formula, symmetry, case, theory, remark, result
LaCu4P3(113) surface, "P4/nmm, tetragonal", -, r²SCAN, -, work function φ 3.97 eV
Cu5Sn4, Pmm2, -, r²SCAN, -, cell volume per atom 17.7 Å3/atom
Ca4Al6O12(O2), R3m, (11-23) surface, r²SCAN, may be polar, γ_surf 1.48 J m⁻²
Ce2Ta2C3, "R-3m, rhombohedral", -, r²SCAN, -, calculated density 10.44 g/cm³; energy above the convex hull of competing phases 64 meV per atom; E_coh 7.18 eV atom⁻¹; total density of states (TDOS) at EF 0.57 per eV per atom
Sr7GeN6, "Pbcn, orthorhombic", -, r²SCAN, -, formation enthalpy -0.76 eV atom⁻¹
Ca9Sb2(BO3)3As, "P6_3/mmc, hexagonal", -, r²SCAN, -, magnetization M 0.00 Bohr magnetons per atom
NbTe2, P63/mmc, -, r2SCAN+rVV10, -, energy per unit area required to peel a layer from the bulk 22.3 meV Å⁻²; exfoliation energy without dispersion correction 4.8 meV Å⁻²
La9O9(O3)(O2)4, "Cm, monoclinic", -, r²SCAN, -, calculated density 5.73 g/cm³; energy above the convex hull of competing phases 52 meV per atom; E_coh 6.05 eV atom⁻¹
Ni2MoO6, P42/mnm, -, r2SCAN+U, -, K0 190 GPa
RbMgVO4, "Pnma, orthorhombic", start: r²SCAN, GW (G0W0 from r2SCAN), -, calculated electronic band gap 6.79 eV
Hf5N6(0001) surface, "P-3m1, trigonal", -, r²SCAN, "on (0001), O next to Hf, H to Hf and N", DFT-r2SCAN reaction barrier for H2O dissociation from the adsorbed molecular precursor 0.40 eV; r2SCAN transition-state energy for H2O dissociation -0.09 eV
CaY2HfSe6, Pmn21, -, r2SCAN+rVV10, -, calculated electronic band gap 0.85 eV